Simulation summary

the gas-phase dissociative ionization e⁻ + Si(OH)(OEt)2 → Si(OEt)2 + OH⁺ + 2 e⁻ / r2SCAN-D4//ωB97X-D3(BJ) (remark: not checked against measurements) / thermochemical threshold at 0 K 16.54 eV